Simulation summary

When Au4In9Nd11 (space group Cmmm) is calculated with r2SCAN, the width of the spectral range with hyperbolic behavior is 0.00 eV, the CIE 1976 a,b chroma is 1, the L* is 79, the a* (+ red, − green) is 0.00, the colour coordinate b* is -1 and the smallest eigenvalue of the plasma frequency tensor is 1.41 eV.

When Ag2Pd5Sn (space group I4/mmm) is calculated with r2SCAN, the computed band gap is 0.00 eV.

We ran PBEsol, harmonic on CeNiTl (space group P-62m) (element: Ni) and found that its Ni RMS thermal displacement per Cartesian direction at 298 K from PBEsol is 0.111 Å.

We ran r2SCAN on calcium pyrovanadate (space group P-1) and found that its εs is 13.6.

When the (001) face of Fe8Si (space group I4/mmm) is calculated with r2SCAN, the surface energy per unit area is 2.36 J/m^2.

When AsPSr3 (space group Pnma) (temperature: 300) is calculated with r2SCAN, the largest principal value of the r2SCAN BTE lattice thermal conductivity tensor at 300 K is 2.32 W/m-K, the Tr(κL)/3 of the isotopically pure material at 300 K (BTE, r2SCAN functional) is 1.69 W/m-K, the r2SCAN BTE 4ph share of heat-carrying phonon scattering at T = 300 K is 8.9 %, the Λ50 at 300 K (phonon BTE, r2SCAN) is 13.2 nm, the BTE-calculated LTC along the a axis at 300 K using r2SCAN is 1.61 W/m-K and the component of the lattice thermal conductivity tensor along b at 300 K (DFT-r2SCAN, BTE) is 2.32 W/m-K.

When GeSiZr (space group P-6m2) is calculated with r2SCAN, the computed band gap is 0.00 eV.

We ran HSE06 on AlIn3N4 (space group Cm) and found that its computed band gap is 1.47 eV.

When cupromolybdite (Cu3Mo2O9) is calculated with r2SCAN+U, the rigidity modulus is 29 GPa and the Young modulus is 73 GPa.

In the lab, ThN (Fm-3m) shows a work function of 3.1 eV. When the (100) face of rock salt thorium mononitride is calculated with r2SCAN, the E_vac − EF is 2.24 eV.

We ran r2SCAN+rVV10 on Nb5Ta6 (space group C2/m) and found that its width of the spectral range with hyperbolic behavior is 0.00 eV, its CIE 1976 a,b chroma is 6, its L* is 73, its a* (+ red, − green) is 5, its colour coordinate b* is -3 and its smallest eigenvalue of the plasma frequency tensor is 6.91 eV.

We ran Boltzmann equation in PET-MAD, on a structure that the potential relaxed and DFT didn't on Sr3B2O6 (space group R-3c) (temperature: 300) and found that its average κL at 300 K (MLIP, BTE) is 1.15 W/m-K, its lattice contribution to the thermal conductivity at 300 K, maximum over all directions (Boltzmann transport, machine-learnt potential) is 1.21 W/m-K, its phonon thermal conductivity κph in the direction where it is lowest, from the Boltzmann equation with an ML potential at 300 K is 1.02 W/m-K, its max-to-min anisotropy ratio of the phonon thermal conductivity at 300 K from BTE calculations with a machine-learned force field is 1.19, its orientation-averaged phonon thermal conductivity at 300 K excluding phonon-isotope scattering (BTE with MLIP force constants) is 1.20 W/m-K and its mean ratio of phonon linewidth to phonon frequency at 300 K from the Boltzmann equation with MLIP force constants is 6.02 %.